1. orthorhombic calcium metaborate in Cccm: PBEsol Debye temperature Θ_D from the average sound velocity 749.5 K
2. orthorhombic ZnPb3O4 in Pmm2: r2SCAN calculated energy gap 2.1 eV